1. clean (0001) facet of Ru, reaction HfCp2Me2 → C12H15Hf* + H* (by C-H scission; HfCp2Me2 = bis(cyclopentadienyl)dimethylhafnium) at a full inhibitor layer of butanal (bound by butanal → C4H7O* + ½ H2; 3.8 per nm²), 1.57 nm² cell: rev-vdW-DF2//r²SCAN+rVV10 (remark: not checked against measurements; the inhibitors move aside, over an unknown barrier) transition-state level, with the zero of energy at the separated reactants 1.49 eV, activation barrier from the adsorbed state 2.11 eV, change in transition-state energy due to the inhibitor (inhibited − uninhibited, most favorable site on each) 2.53 eV, reaction energy to the adsorbed products, relative to the separated reactants 0.27 eV
2. bare TiN(100), reaction [C2H2N3]* + Mo(CO)6 → [C2H2N3]Mo(CO)5* + CO at a full inhibitor layer of 1,2,4-triazole (bound by triazole → C2H2N3* + ½ H2; 5.6 per nm²), 1.78 nm² cell: r²SCAN+rVV10 (remark: not checked against measurements; from a constrained structure, not a true saddle) transition-state level, with the zero of energy at the separated reactants 0.57 eV, activation barrier from the adsorbed state 1.24 eV
3. clean (110) facet of W, reaction Hf(NMe2)4 → Hf(NMe2)3* + NMe2* (Hf(NMe2)4 = tetrakis(dimethylamido)hafnium) at a full inhibitor layer of chlorotrimethylsilane (bound by SiMe3Cl → SiC3H9* + Cl*; 2.0 per nm²), 1.48 nm² cell: optB88-vdW//r²SCAN+rVV10 (remark: not checked against measurements; from a constrained structure, not a true saddle; the inhibitors move aside, over an unknown barrier; the top may be a constrained point on the way into the layer) transition-state level, with the zero of energy at the separated reactants 0.03 eV
4. non-crystalline HfO$_{2}$ with 6.7 surface OH groups per square nanometer, reaction O-H* + Hf(NMe2)4 → O-Hf(NMe2)3* + HNMe2 (Hf(NMe2)4 = tetrakis(dimethylamido)hafnium) at a full inhibitor layer of butanoic acid (bound by nPrCOOH + OH* → C4H7O2* + H2O; 5.0 per nm²), 1.19 nm² cell: HSE06-D3(BJ)//r²SCAN+rVV10 (remark: not checked against measurements; from a constrained structure, not a true saddle; one patch of a glass that a learned potential made) transition-state level, with the zero of energy at the separated reactants 5.47 eV, activation barrier from the adsorbed state 6.19 eV, change in transition-state energy due to the inhibitor (inhibited − uninhibited, most favorable site on each) 7.52 eV
5. amorphous SiO$_{2}$ (4.1 OH per nm²) after chemisorption of (ethylcyclopentadienyl)(pyrrolyl)ruthenium as O-Ru(EtCp)* at O-H* sites with release of pyrrole, reaction Ru(EtCp)* + H2 → RuH* + EtCpH, 1.45 nm² cell: HSE06-D3(BJ)//r²SCAN+rVV10 (remark: not checked against measurements; from a constrained structure, not a true saddle; one patch of a glass that a learned potential made; the precursor's own reaction is doubtful; the reference surface relaxed to a lower form; the slab has a lower form) transition-state level, with the zero of energy at the separated reactants 0.72 eV
6. clean (111) facet of Cu, reaction Ta(NtBu)(NMe2)3 → C10H26N4Ta* + H* (by C-H scission; Ta(NtBu)(NMe2)3 = (tert-butylimido)tris(dimethylamido)tantalum) at a full inhibitor layer of aniline (bound by aniline → C6H6N* + ½ H2; 5.4 per nm²), 1.48 nm² cell: optB88-vdW//r²SCAN+rVV10 (remark: not checked against measurements; a surface atom is drawn up, over an unknown barrier; from a constrained structure, not a true saddle) transition-state level, with the zero of energy at the separated reactants 2.17 eV, activation barrier from the adsorbed state 3.10 eV, change in transition-state energy due to the inhibitor (inhibited − uninhibited, most favorable site on each) 2.78 eV